HfZr2TiO8 in Cmmm was studied in GGA-PBEsol, where its ΔHf equals -3.4 eV per atom.
ZnAl₂SeTe₃ in P1 was studied in vdW-DF-C09, where its ΔHf equals -0.5 eV per atom.
FePb₂ in Fmmm was studied in GGA-PBEsol, where its ΔHf equals 0.3 eV per atom.
Within r2SCAN+SOC, W₂TiC₃ in Cm is found to have a ΔHf of -0.2 eV per atom.
Within rVV10, ZrTe₃ (zirconium tritelluride) in P2₁/m is found to have a ΔHf of -0.7 eV per atom.
CoNiSi₂ in Pmn2₁ was studied in rSCAN (remark: doubtful: it includes the strain energy of another functional's geometry), where its ΔHf equals -0.5 eV per atom.
Within r²SCAN, ordered W₀.₅Mo₀.₅Ge₂ in C2/m is found to have a ΔHf of 0.0 eV per atom.
Sr₈N₄Se in F-43m was studied in OFR2 (remark: doubtful: it includes the strain energy of another functional's geometry), where its ΔHf equals -0.8 eV per atom.
Within rVV10, In4BiSb3S4 in P1 is found to have a ΔHf of -0.4 eV per atom.
Within r²SCAN, Ga₂AlAs₃ in P-3m1 is found to have a ΔHf of -0.1 eV per atom.
Ti₆Ge₂Si in P-62m was studied in WC (remark: doubtful: it includes the strain energy of another functional's geometry), where its ΔHf equals -0.7 eV per atom.
Within MS1, BaIrPdO₆ in P312 is found to have a ΔHf of -1.2 eV per atom.
ZrNbMo₂Ge₂ in P4mm was studied in LDA, where its ΔHf equals -0.5 eV per atom.
Mn₂OsC₆As₆ in P-31m was studied in HSE06, where its ΔHf equals 1.2 eV per atom.
BaAu2GeSe4 in I222 was studied in r²SCAN, where its ΔHf equals -0.8 eV per atom.
Within PET-MAD-S 1.6 (machine-learned potential), Ga₂Se₂S in Cm is found to have a ΔHf of -0.7 eV per atom.